Simulation summary

A surface O atom (bonded to Si, and to Hf of the adsorbate; level with the adsorbate-free surface's top heavy atom) beside the adsorbed product of the step O-H* + HfCl4 → O-HfCl3* + HCl on β-Si3N4(0001) with 6.0 OH and 6.0 NH per nm² (coverage 0.67 per nm²) was studied in HSE06 ΔSCF on r2SCAN+rVV10 geometries (remark: its lab check passed, but had no case like this; the surface is metastable, as it has a lower form; the product may have lower forms), where its O 1s binding energy (referenced to the vacuum level of the adsorbate-free surface, calibrated to one measured line) equals 537.38 eV.
A Zr atom (bonded to 4 Cl, and to 2 O of the surface) of intact adsorbed ZrCl4 on hydroxylated monoclinic HfO2(-111) surface (2.3 terminal OH/nm², 2.3 bridging OH/nm²) (surface coverage 0.76 nm⁻²) was studied in PBEsol ΔSCF on r2SCAN+rVV10 geometries (remark: its lab check passed, but had no case like this; its calibration, in a metal, may not carry over; at best metastable, as a reacted form is lower; a bond of the surface opens; less sure for a transition metal in a compound), where its Zr 3d5/2 binding energy (referenced to the vacuum level of the adsorbate-free surface, calibrated to one measured line) equals 186.96 eV.
An O atom (neighbours Ga at 1.85 Å (which has 4 O), Ga at 1.90 Å (4 O), Zn at 2.19 Å (5 O), Ga at 2.26 Å (5 O); 3.11 Å from the defect) at an O vacancy holding one H (charge -1; as H on metal; the missing O was bonded to 1 Ga and 3 Zn; nearest metals Ga at 1.6 Å, Zn at 1.6 Å, Ga at 2.0 Å, Ga at 3.2 Å and Ga at 3.3 Å) in amorphous In-Ga-Zn oxide (In:Ga:Zn = 1:3:2) was studied in r²SCAN (remark: such values missed their lab check; a learned potential made the glass; it may ionize in a larger cell; metals trap two of the electrons, and in HSE06 such forms are almost never as stable as charge +1), where its ¹⁷O C_Q equals 4.40 MHz and its electric field gradient asymmetry parameter equals 0.74.
Within r2SCAN with semicore states, an O atom (bonded to 3 In and 1 Zn at 1.96 to 2.36 Å) in amorphous In-Ga-Zn-O (In:Ga:Zn = 2:1:2) (undefected host, quenched structure no. 1) (remark: such values missed their lab check; a learned potential made the glass) is found to have a ¹⁷O C_Q of 3.20 MHz.
The reaction PhPO3H2 → C6H6O3P* + H* (by C-H scission; PhPO3H2 = phenylphosphonic acid) on Ru(0001) (clean surface) (surface cell area 1.01 nm²) was studied in RPBE//r2SCAN+rVV10 (remark: r2SCAN+rVV10 missed its lab check on barriers), where its reaction barrier from the adsorbed state equals 0.84 eV and its saddle-point energy relative to the isolated reactants equals 0.04 eV.
The reaction O-H* + Ru(EtCp)(dmpd) → O-Ru(EtCp)* + Hdmpd (Ru(EtCp)(dmpd) = (2,4-dimethylpentadienyl)(ethylcyclopentadienyl)ruthenium) on a-Al2O3 slab with 7.2 surface OH per nm² (in-plane cell area 1.11 nm², pressure of the gas 10 Pa) was studied in transition-state theory on r2SCAN+rVV10 (remark: this method missed its lab check on sticking probabilities; crowded by its periodic images; one patch of a glass that a learned potential made; the slab has a lower form), where its log10 of the net rate per site in s⁻¹ at 150 °C, ignoring competing reactions equals -4.2, its log10 of the net rate per site in s⁻¹ at 250 °C, ignoring competing reactions equals -3.7, its log10 of the net rate per site in s⁻¹ at 350 °C, ignoring competing reactions equals -3.6 and its log10 of the net rate per site in s⁻¹ at 450 °C, ignoring competing reactions equals -3.4.
Within binary-encounter-Bethe (BEB) theory on Hartree-Fock orbitals with an ωB97M-V threshold, gaseous Ge(dmamp)2 (name: bis(1-dimethylamino-2-methyl-2-propoxo)germanium) (remark: not checked against measurements) is found to have a maximum total electron ionization cross section σ_max of 41.6 Å² and an energy of the electron-impact ionisation cross-section maximum of 78 eV.
The removal of one surface atom as AlCl(g) on initially clean Al(110) after adsorption of 4.4 Cl atoms per nm² (0.90 nm² supercell) was studied in RPBE//r2SCAN+rVV10 (remark: not checked against measurements; an upper bound), where its energy of removal at the most favourable site found, using surface ligands where any are needed equals 1.62 eV.
An O atom (in a molecule with no bond to the surface; bonded to H and C; donating an H bond to O) of intact adsorbed acetic acid on amorphous SiO2 with 4.1 OH per nm² (coverage 0.69 per nm²) was studied in HSE06 ΔSCF on r2SCAN+rVV10 geometries (remark: not checked against measurements; one small patch, and a learned potential made the glass; the surface is metastable, as it has a lower form), where its O 1s core-electron binding energy shift (ΔCEBE) relative to the O with bonded neighbours H and C in AcOH vapour equals -0.44 eV.
Within rev-vdW-DF2, AlH2F(a) → AlH2(a) + F(a) on CoAl(110)-Al/Co (remark: this method missed its lab check) is found to have an E_TS − E_IS, with the adsorbed reactant as initial state of 1.37 eV and an apparent activation energy relative to the gas-phase reactant of -2.08 eV.
Within LAK on r2SCAN geometries, H-substituted SnO2 (P42/mnm, 1.04% of the O sublattice, dopant concentration 5.7×10²⁰ cm⁻³) (periodic dopants in the neutral charge state, lattice vectors of the r2SCAN-relaxed undoped host, spin-orbit effects omitted) (remark: the same calculation in HSE06 missed its lab check) is found to have a theoretical E_g(doped) − E_g(undoped), taken between host-like band edges of 0.115 eV.
Mo(cyclo-CCHCHCHCHCH)(CO)3* → Mo(CO)3* + cyclo-CCHCHCHCHCH* on Mo(110) was studied in rev-vdW-DF2, where its transition-state Mo–C bond length for the bond being broken equals 2.73 Å, its absolute value of the transition-state imaginary frequency, frozen slab equals 146 cm^-1, its net atomic Bader charges summed over the adsorbate in the transition state equals -3.37 e and its zero-point energy correction to the forward activation energy equals -0.04 eV.